Simulation summary

Calculations on IrTi₃C (space group Imma) with r2SCAN meta-GGA yield an average net Bader charge per Ti atom of 1.54 e, an average net Bader charge per Ir atom of -2.50 e and an average net Bader charge per C atom of -2.12 e.
With r2SCAN meta-GGA, we obtain for MgRb₂O₂ (space group Ibam) a calculated bandgap energy of 3.18 eV.
With r2SCAN meta-GGA, we obtain for AuIr₄La₂As₃ (space group P4̄m2) a ⟨V_Bader⟩(La) of 20.0 Å³, a ⟨V_Bader⟩(Ir) of 20.5 Å³, a ⟨V_Bader⟩(Au) of 19.0 Å³ and a ⟨V_Bader⟩(As) of 16.4 Å³.
With HSE06 hybrid DFT, we obtain for In₂ZnSe₂S₂ (space group C2) a calculated smallest valence-to-conduction band separation at the same k-point of 2.14 eV and a bandgap calculated with spin–orbit coupling (SOC) of 2.10 eV.
Calculations on Mg₄Sc (space group I4/mmm) with r2SCAN meta-GGA yield a Drude plasma energy ħΩ_p of 4.83 eV, a Fermi-surface rms average of vF of 6.44 ×10⁵ m/s, a resistivity–mean free path product (ρλ) of 14.5 ×10⁻¹⁶ Ω m², a lowest Drude plasma frequency of 4.45 eV, a max. plasma freq. of 5.01 eV and a ρλ along the most favorable axis of 13.3 ×10⁻¹⁶ Ω m².
Calculations on RuLa₃Ca₂ (space group Immm) with r2SCAN meta-GGA yield an elastic constant C44 of 11.6 GPa, an elastic constant C55 of 6.6 GPa and an elastic constant C66 of 16.3 GPa.
With r2SCAN+rVV10 shifted to the HSE06 gap, we obtain for MgBeSn2As4 (space group I-4) a calculated offset of the absorption onset above the band gap of 0.09 eV, a direct absorption onset at α = 10 μm⁻¹ of 2.20 eV, a coefficient of direct absorption for 589 nm light of 7.9 per μm and an ideal solar cell efficiency for a 0.5 μm thick absorber with direct absorption only of 30.4 %.
With r2SCAN meta-GGA, we obtain for Au₂Ni₃Nb (space group Cmmm) a Nb 4d PDOS per atom integrated over occupied states of 4.4, an occupied Nb 4d band center relative to the Fermi level of -3.40 eV, a Ni 3d PDOS per atom integrated over occupied states of 8.9, an occupied Ni 3d band center relative to the Fermi level of -1.93 eV, an Au 5d PDOS per atom integrated over occupied states of 9.6 and an occupied Au 5d band center relative to the Fermi level of -5.27 eV.
With r2SCAN meta-GGA, we obtain for Ca5Ga2As6 (space group Pbam) a r2SCAN Eg w/o SOC of 0.38 eV.
With r2SCAN meta-GGA, we obtain for Sn₄PdNi₃Ca₂ (space group P4̄m2) an imaginary part of the interband dielectric function at 0.5 eV of 94, an imaginary part of the interband dielectric function at 0.75 eV of 50, an imaginary part of the interband dielectric function at 1 eV of 28, an imaginary part of the interband dielectric function at 1.25 eV of 19, an imaginary part of the interband dielectric function at 1.5 eV of 19 and an imaginary part of the interband dielectric function at 2 eV of 9.8.
With r2SCAN meta-GGA, we obtain for CoYBC (space group P4/nmm) an average net Bader charge per Y atom of 1.87 e, an average net Bader charge per Co atom of 0.00 e, an average net Bader charge per B atom of 0.37 e and an average net Bader charge per C atom of -2.24 e.
With r2SCAN meta-GGA, we obtain for Rh₃Sr₂As₄ (space group P4mm) a volume-specific absorption cross-section σ_abs/V of a small sphere in H₂O (400–700 nm) of 23 μm²/μm³ and a volume-specific absorption cross-section σ_abs/V of a small sphere in H₂O (700–1350 nm) of 5.8 μm²/μm³.
With r2SCAN+rVV10, we obtain for AgTe4Se7 (space group Cm) a DOS at the Fermi level of 0.33 per eV per atom.
Calculations on Zr₂PaBa₃O₉ (space group P3̄m1) with r2SCAN meta-GGA yield an electric field gradient Vzz at Zr of 0.59 ×10²¹ V/m², a ηQ(Zr) of 0.00, a magnitude of the Zr quadrupole coupling constant of 2.52 MHz and a highest NQR transition frequency for Zr of 0.755 MHz.
Calculations on AgNaCsAs (space group P2₁/m) with r2SCAN+rVV10 yield a mean atomic volume of 31.5 Å³ per atom.
Calculations on In₃Au₈Ag₂ (space group C2/m) with r2SCAN meta-GGA yield an In 5p PDOS per atom integrated over occupied states of 2.3 and an occupied In 5p band center relative to the Fermi level of -3.99 eV.